DFT results

compound, symmetry, case, functional, CBM effective mass [m_0]
ordered Ge₀.₇₅Si₀.₂₅O₂, C2/m, [100] axis strained uniaxially by +2.25%, DFT-LDA, 0.30
ScSbO4, Cmmm, +5.4% shear strain between [001] and [010], WC, 0.33
SnGeSiO₆, P2, -, DFT (r2SCAN), 0.48
Ca₂ZnO₂Cl₂, I4/mmm, under 15 GPa pressure, DFT (PBEsol), 0.51
Pb₃ZrTi₂O₉, P4mm, -, DFT-LDA, 0.77
TaSbV₂O₁₀, P4, -, DFT (PBEsol), 1.19
ordered Sn₀.₅Si₀.₅O₂, Cmmm, -, SCAN, 0.30
AlGaMgO₄, R3m, -, DFT (r2SCAN), 0.34